N on O's site in amorphous InGaZnO4, at an O site originally bonded to Ga at 1.88 Å, Zn at 2.06 Å, Ga at 2.15 Å, In at 2.18 Å
functional: r2SCAN
remark: a learned potential made the glass; not checked against measurements, and a related check on crystals missed; a single hole may be bound too weakly; one site in one model; may include the glass's own relaxation; includes a lasting rearrangement of the glass
E$_c$ − ε(1+/0): 0.94 eV
ε(1+/0) − E$_v$: 0.31 eV